DFT results

According to PET-OMat-S (machine-learned potential), Hf₅Co₄Ni (P4/mmm, no. 123) has a heat of formation of -0.40 eV per atom.

According to PBE0@PBE, a neutral O vacancy (V_O) (site 3 of 4) in Mg₃ZnSiGeO₈ (P3m1, no. 156) (cell size N_atoms = 28) has a computed widest gap in the density of states around EF of 4.340 eV and a computed occupied-unoccupied gap of 4.340 eV.